{"compound": "ZnGa2SnN4", "space_group": "I-4", "system": "neutral Sn-on-Ga antisite (site 1 of 2), 40-atom cell", "method": "LDA", "theoretical widest DOS gap near the Fermi level E_F [eV]": 0.844, "theoretical gap between the highest occupied and lowest unoccupied levels [eV]": 0.000}
{"compound": "Hf4CN3", "space_group": "P-3m1", "system": "(10-10) surface, 10.9 Å film", "method": "r2SCAN", "density of states within about 0.2 eV of the Fermi energy [states/eV per atom]": 0.279}
{"compound": "monoclinic CaGe2P2", "space_group": "C2/m, #12", "method": "HSE06", "density of states within about 0.4 eV of the Fermi energy [states/eV per atom]": 0.074}
{"compound": "tetragonal Mg4Zr5 (100)", "space_group": "I4/mmm, #139", "system": "4.7 Å slab", "method": "HSE12s", "WF [eV]": 3.39}
{"compound": "LaAuO3", "space_group": "P21/m", "system": "(100) surface, 11.4 Å film", "method": "r2SCAN", "theoretical VBM–CBM gap [eV]": 1.99}
{"compound": "orthorhombic RbAgO2 (100)", "space_group": "Cmcm, #63", "system": "7.0 Å slab", "method": "LDA", "theoretical VBM–CBM gap [eV]": 0.40}
{"compound": "cubic Pd6BBi2 (111)", "space_group": "Fm-3m, #225", "system": "19.3 Å slab", "method": "PBEsol", "surface energy per unit area [J m⁻²]": 0.91}
{"compound": "cubic RhAsTe (001)", "space_group": "P2_13, #198", "system": "6.2 Å slab", "method": "HSE06", "E_vac − E_VBM [eV]": 5.17}
{"compound": "rhombohedral Zr2Mo2C3 (11-20)", "space_group": "R3m, #160", "system": "7.9 Å slab", "method": "PET-OMAD-S (machine-learned potential)", "surface energy per unit area [J m⁻²]": 2.69}
{"compound": "Pb3CdSeTe3", "space_group": "Cm", "method": "BEEF-vdW", "theoretical lowest direct band-gap energy E_dir [eV]": 0.889}
{"compound": "MgZrNi2", "system": "(110)-oriented film, thickness ≈ 9 Å, In substituted for the outermost Mg", "method": "PBEsol", "⟨d_NN⟩ [Å]": 2.578, "height difference Δz between the highest and lowest atoms [Å]": 6.790, "nearest-neighbor distance between a substituted site and the rest of the film [Å]": 2.702}
{"compound": "2H-NbS2", "space_group": "P6_3/mmc, #194", "system": "Mg_Nb center, 1 out of 8", "method": "r²SCAN+rVV10", "remark": "doubtful: a missing or small moment may come from starting with too little spin, or none", "density of states within about 0.4 eV of the Fermi energy [states/eV per atom]": 0.561}
{"compound": "tetragonal Rb2GeBr2I2", "space_group": "I4/mmm, #139", "method": "PBEsol", "lowest zone-center optical phonon frequency (negative if imaginary) [cm-1]": 31.74}
{"compound": "tetragonal Co2ZrSi2", "space_group": "I4/mmm, #139", "method": "HISS", "theoretical VBM–CBM gap [eV]": 0.00}
{"compound": "cubic Ca6TiO8", "space_group": "Fm-3m, #225", "system": "N_O center (5-fold site), N doping level: 6.25%", "method": "vdW-DF-C09", "net spin magnetisation per cell [Bohr magnetons]": 1}
{"compound": "rhombohedral PtTe", "space_group": "R-3m, #166", "system": "Ca_Pt center, Ca doping level: 7.14%", "method": "r²SCAN+SOC", "density of states within about 0.4 eV of the Fermi energy [states/eV per atom]": 0.508}
{"compound": "orthorhombic BaCa2MgSe4", "space_group": "Cmcm, #63", "method": "HSE06", "theoretical widest DOS gap near the Fermi level E_F [eV]": 2.777, "theoretical gap between the highest occupied and lowest unoccupied levels [eV]": 2.777}
{"compound": "Mn2Ga3", "space_group": "P4/m", "system": "Zn substituting for Ga (next to 8 Ga and 4 Mn), 1 in 18", "method": "r²SCAN+rVV10", "density of states within about 0.4 eV of the Fermi energy [states/eV per atom]": 0.427, "DOS spin polarization near E_F [%]": -18.27, "net spin magnetisation per cell [Bohr magnetons]": 36.83, "maximum spin magnetic moment on a single atom [Bohr magnetons]": 3.309}
{"compound": "orthorhombic Ba7Al4Ge9", "space_group": "Fmm2, #42", "system": "V_Ge (q = 0) center (site 3 of 5), 40-atom simulation cell", "method": "HSE06", "density of states within about 0.4 eV of the Fermi energy [states/eV per atom]": 0.268}
{"compound": "hexagonal Sc2TiB6 (10-10)", "space_group": "P6/mmm, #191", "system": "13.9 Å slab", "method": "PBEsol", "surface energy per unit area [J m⁻²]": 3.29}
{"compound": "orthorhombic Ag4Au2Cu", "space_group": "Immm, #71", "method": "PBEsol", "enthalpy of formation [eV per atom]": 0.00}
{"compound": "Hg3ZrSe2Br6", "space_group": "P21/c", "system": "(001) surface, 13.5 Å film", "method": "HSE06", "E_vac − E_VBM [eV]": 6.64}
{"compound": "trigonal SrPtWO6 (11-20)", "space_group": "P312, #149", "system": "10.5 Å slab", "method": "PBEsol", "remark": "doubtful: a missing or small moment may come from starting with too little spin, or none", "conduction band minimum below the vacuum level [eV]": 5.55}
{"compound": "Rb2PdF3Cl", "space_group": "Amm2", "method": "PBEsol", "remark": "doubtful", "m_e* [m₀]": 2.03}
{"compound": "monoclinic MgLa2IrO6", "space_group": "P2_1/c, #14", "method": "PBEsol", "mean atomic volume [Å3/atom]": 12.2}
{"compound": "monoclinic NaMnGe2O6", "space_group": "C2/c, #15", "system": "N_O center (4-fold site), N doping level: 8.33%", "method": "HSE06", "a [Å]": 9.916, "b-axis lattice constant [Å]": 8.726, "c lattice constant [Å]": 5.555, "avg. dopant–NN distance (2 neighbors) [Å]": 1.851, "volume change per atom [%]": -1.854}
{"compound": "monoclinic Ta2Nb2C5", "space_group": "Cm, #8", "method": "mBEEF", "remark": "doubtful: it includes the strain energy of another functional's geometry", "enthalpy of formation [eV per atom]": -0.09}
{"compound": "AuSb4Te7", "space_group": "P-3m1", "system": "Pb substituting for Sb (site 2 of 2), 1 in 12", "method": "optB88-vdW", "remark": "doubtful: it includes the strain energy of another functional's geometry", "ΔE_sub [eV]": -0.45}
{"compound": "orthorhombic CdHg2SSe2 (100)", "space_group": "Cmc2_1, #36", "system": "6.4 Å slab", "method": "r2SCAN", "E_vac − E_VBM [eV]": 6.06}
{"compound": "Cr3Si-type Mo3Pt", "system": "Pb_Pt center, 1 out of 8", "method": "r2SCAN", "a [Å]": 5.007, "avg. dopant–NN distance (12 neighbors) [Å]": 2.859, "volume change per atom [%]": 1.335}
{"compound": "monoclinic Hf3PTe3 (010)", "space_group": "P2_1/m, #11", "system": "3.8 Å slab", "method": "r²SCAN+SOC", "WF [eV]": 4.25}
{"compound": "cubic WRu12", "space_group": "Im-3, #204", "method": "PBEsol", "bulk modulus K [GPa]": 316}